Calculated properties

Calculations on a neutral As-on-P antisite in hexagonal Sr₃Ba₃As₄P₂ (space group P6̄2m) (36 atoms per supercell, pure elements as reference) with PET-MAD-S 1.6 (machine-learned potential) yield a defect formation energy of -0.1 eV.
With PBEsol, we obtain for a neutral interstitial H atom in monoclinic Zn₂AgPd₈ (space group C2/m) (33 atoms per supercell) a density of states N(E) averaged over approximately EF ± 0.4 eV of 0.766 states/eV per atom.
Calculations on the (1 0 0) facet of orthorhombic AlZnLa (space group Imm2) (6.9-Å-thick slab) with r2SCAN+D4 yield a surface energy of 1.2 J/m².
Calculations on the (112̄0) facet of trigonal Zn₃CdSe₂Te₂ (space group P3m1) (4.2-Å-thick slab) with HISS yield a calculated smallest direct gap of 3.749 eV.
Calculations on Cu at the Cd position in orthorhombic SnCdGe₂O₇ (space group Imma) (1 in every 4 substituted) with HSE06 yield a net magnetic moment of the simulation cell (spin only) of 1 Bohr magnetons and a largest single-site spin moment (m_max) of 0.793 Bohr magnetons.
With r2SCAN+D3(BJ)-ATM, we obtain for the (1 1 0) facet of tetragonal ScY₂Mg (space group P4mm) (9.9-Å-thick slab) a work function φ of 3.2 eV.
With HSE06, we obtain for the (1 0 0) facet of monoclinic Tl₅LaS₄ (space group C2/m) (16.6-Å-thick slab) a CBM depth below vacuum of 3.4 eV.
Calculations on As at the Te position (site 1 of 2) in rhombohedral In₄Te₂SeS (space group R3m) (1 in every 8 substituted) with HSE06+D3(BJ) yield a calculated largest gap near EF of 0.771 eV and a calculated highest occupied to lowest unoccupied eigenvalue gap of 0.000 eV.
With r2SCAN+D3(BJ)-ATM, we obtain for Ta at the Cd position in rock-salt cadmium monoxide (1 in every 16 substituted) a density of states N(E) averaged over approximately EF ± 0.4 eV of 0.087 states/eV per atom.
With PBEsol, we obtain for Ta at the Pt position in tetragonal NiPt₂Fe (space group P4/mmm) (1 in every 16 substituted) a density of states N(E) averaged over approximately EF ± 0.4 eV of 0.955 states/eV per atom, a spin polarisation near the Fermi level of -48.74 %, a net magnetic moment of the simulation cell (spin only) of 33.55 Bohr magnetons and a largest single-site spin moment (m_max) of 3.121 Bohr magnetons.
Calculations on a (100) film of Zn2InAl2 (about 10 Å thick (on the ordered crystal's own axes)) with PBEsol (remark: doubtful) yield a density of states N(E) averaged over approximately EF ± 0.2 eV of 0.410 states/eV per atom.
With rev-vdW-DF2, we obtain for Ge2ZnO2Br2 (space group P-1) (remark: doubtful) a harmonic mean of the directional hole effective masses of 1.214 mₑ.
Calculations on a film with its surfaces parallel to the (100) planes of HfYSb (≈8-Å-thick layer with the outermost Y substituted by Lu, indices in the ordered crystal's lattice basis) with PBEsol yield a work function φ of 3.9 eV.
Calculations on the (1 0 0) facet of tetragonal CoLa₄Te₂ (space group I4/mmm) (9.7-Å-thick slab) with PBEsol yield a surface energy of 0.6 J/m².
With HSE06, we obtain for Cu substituting for Mg in MgTi3C (space group Pm-3m) (1 in 7) a density of states N(E) averaged over approximately EF ± 0.4 eV of 0.414 states/eV per atom.
Calculations on the (10-10) surface of SrMgAl4 (space group P6/mmm) (8.0 Å film) with HLE17 yield a work function φ of 5.0 eV.
Calculations on a film with its surfaces parallel to the (100) planes of Ga₂ZnPt₂ (≈14-Å-thick layer with the outermost Ga substituted by Al, indices in the ordered crystal's lattice basis) with PBEsol yield a work function φ of 4.8 eV.
With HISS, we obtain for the (1 0 0) facet of tetragonal Au₂Zr (space group I4/mmm) (5.3-Å-thick slab) (remark: doubtful) a density of states N(E) averaged over approximately EF ± 0.2 eV of 0.389 states/eV per atom.
With r2SCAN-L, we obtain for hexagonal TiSc₂B₆ (space group P6/mmm) (remark: doubtful: it includes the strain energy of another functional's geometry) a heat of formation of -0.9 eV/atom.
With r2SCAN, we obtain for a neutral missing Si atom (next to 4 Ir) in cubic Ir₃Si₇ (space group Im3̄m) (40-atom simulation cell, Ir-rich chemical potentials) a defect formation energy of 0.2 eV.
Calculations on Cd at the Mg position in trigonal ZnMgS₂ (space group P3m1) (1 in every 9 substituted) with r2SCAN yield a unit-cell parameter a of 3.913 Å, a unit cell dimension c of 6.404 Å, an average distance from the dopant site to its 4 nearest neighbors of 2.511 Å and a ΔV/V (per-atom volumes) of 0.710 %.
In the lab, undoped Se (P3121) shows a band gap of 1.8 eV (298 K). Calculations on Mo substituting for Se in trigonal Se (space group P3121) (1.85% Mo) with HSE06 yield a calculated largest gap near EF of 0.942 eV, a calculated highest occupied to lowest unoccupied eigenvalue gap of 0.942 eV, a net magnetic moment of the simulation cell (spin only) of 2 Bohr magnetons and a largest single-site spin moment (m_max) of 1.637 Bohr magnetons.
Calculations on tetragonal RhIr₂Cr (space group I4̄m2) with r2SCAN yield a heat of formation of -0.1 eV/atom.
Calculations on Pt substituting for Cu in stannite Cu2HgSiTe4 (space group I-42m) (1 in 8) with r2SCAN yield a ΔE_sub of 0.7 eV.